DFT results

CoRu$_2$Sb in Fm-3m, #225 | PBEsol | DOS near E$_F$ (about ±0.2 eV): 1.048 states/eV per atom | avg. Fermi velocity v$_F$: 2.118 10⁵ m/s | spin polarization near the Fermi level: -41.56 % | shear modulus (VRH average): 85.51 GPa | Young's modulus (Voigt–Reuss–Hill average): 228.8 GPa | second-order elastic constant C$_{11}$: 313.9 GPa
Pt$_4$CuZn$_3$ in I4/mmm, #139, +3% biaxial strain in the (110) plane | r²SCAN | DOS near E$_F$ (about ±0.2 eV): 0.276 states/eV per atom | total energy per atom referenced to zero strain: 24.41 meV atom⁻¹ | average of the two in-plane principal stresses (tension taken as positive): 8.955 GPa
V$_2$PSe$_2$ in R-3m, #166 | rev-vdW-DF2 | DOS near E$_F$ (about ±0.2 eV): 0.867 states/eV per atom
Ta$_2$TiSiC$_4$ in P3m1, #156 | HSE06 | DOS near E$_F$ (about ±0.2 eV): 0.398 states/eV per atom
BaCoGa$_6$ in P4/mmm, #123 | HSE06 | DOS near E$_F$ (about ±0.2 eV): 0.280 states/eV per atom
YAuSi in P6$_3$/mmc, #194 | HSE06 | DOS near E$_F$ (about ±0.2 eV): 0.366 states/eV per atom | shear modulus (VRH average): 56.74 GPa | Young's modulus (Voigt–Reuss–Hill average): 144.2 GPa | second-order elastic constant C$_{11}$: 226.9 GPa | second-order elastic constant C$_{12}$: 84.08 GPa | second-order elastic constant C$_{13}$: 65.79 GPa
W$_3$Mo$_4$ in Fmm2, #42, at 4 GPa | MS-B86bl | DOS near E$_F$ (about ±0.2 eV): 0.551 states/eV per atom
Hf in Pm-3n | OFR2 | DOS near E$_F$ (about ±0.2 eV): 2.343 states/eV per atom
MgLa2CoC in P4/mmm | HSE06 | DOS near E$_F$ (about ±0.2 eV): 0.509 states/eV per atom | shear modulus (VRH average): 37.38 GPa | Young's modulus (Voigt–Reuss–Hill average): 96.83 GPa | second-order elastic constant C$_{11}$: 145.0 GPa | second-order elastic constant C$_{12}$: 29.11 GPa | second-order elastic constant C$_{13}$: 33.18 GPa
Ir3Fe3Cu2 in Cmmm, -3.6% biaxial strain in the (001) plane, other dimensions held | HSE06 | DOS near E$_F$ (about ±0.2 eV): 0.336 states/eV per atom | spin polarization near the Fermi level: -12.75 % | maximum local spin moment: 3.477 Bohr magnetons
IrNi$_4$ in I4/mmm, #139 | TASK | DOS near E$_F$ (about ±0.2 eV): 1.319 states/eV per atom | spin polarization near the Fermi level: -62.85 % | maximum local spin moment: 0.779 Bohr magnetons
HfGe2 in Cmcm, +2% uniaxial strain along [001] | TM | DOS near E$_F$ (about ±0.2 eV): 0.295 states/eV per atom
V$_6$GaPt in Pm-3, #200 | MVS | DOS near E$_F$ (about ±0.2 eV): 1.191 states/eV per atom
PtCo$_4$Ni$_3$ in Pmm2, #25, +1% biaxial strain in the (010) plane | HISS (remark: doubtful: the cells may be in different spin or electronic states, so their differences needn't come from the stated change) | DOS near E$_F$ (about ±0.2 eV): 0.293 states/eV per atom | spin polarization near the Fermi level: -29.59 % | maximum local spin moment: 2.262 Bohr magnetons
CoNi2PdGe4 in Pm, on the lattice of CoPt2PdGe4 | r²SCAN | DOS near E$_F$ (about ±0.2 eV): 0.382 states/eV per atom
WRh$_4$ in I4/m, #87 | vdW-DF-C09 | DOS near E$_F$ (about ±0.2 eV): 1.198 states/eV per atom
Zr$_3$W$_2$ in I4/mmm, #139 | PBEsol | DOS near E$_F$ (about ±0.2 eV): 1.517 states/eV per atom | shear modulus (VRH average): 36.83 GPa | Young's modulus (Voigt–Reuss–Hill average): 101.3 GPa | second-order elastic constant C$_{11}$: 197.0 GPa | second-order elastic constant C$_{12}$: 120.8 GPa | second-order elastic constant C$_{13}$: 102.4 GPa
Co$_4$ZnGaN$_2$ in P-6m2, #187 | HSE06 | DOS near E$_F$ (about ±0.2 eV): 0.187 states/eV per atom
Ba$_2$PtNiS$_6$ in Fm-3m, #225, at 3 GPa | r²SCAN | DOS near E$_F$ (about ±0.2 eV): 1.022 states/eV per atom
C$_3$Ge$_3$Si$_2$ in R3m, #160 | r²SCAN | DOS near E$_F$ (about ±0.2 eV): 0.178 states/eV per atom
Rb$_2$Sc$_2$As$_2$S in I4/mmm, #139 | HSE06 | DOS near E$_F$ (about ±0.2 eV): 0.147 states/eV per atom
Pd2CuIn in P4/mmm, +2% biaxial strain in the (110) plane | PBEsol | DOS near E$_F$ (about ±0.2 eV): 0.222 states/eV per atom | avg. Fermi velocity v$_F$: 5.855 10⁵ m/s | total energy per atom referenced to zero strain: 9.570 meV atom⁻¹ | average of the two in-plane principal stresses (tension taken as positive): 4.960 GPa
NbW$_2$Ge$_2$Si$_4$ in Fmm2, #42 | HSE06 | DOS near E$_F$ (about ±0.2 eV): 0.239 states/eV per atom
Y$_2$RuZnC in P4/mmm, #123, +2% biaxial strain in the (100) plane, other dimensions held | r²SCAN+rVV10+SOC | DOS near E$_F$ (about ±0.2 eV): 0.276 states/eV per atom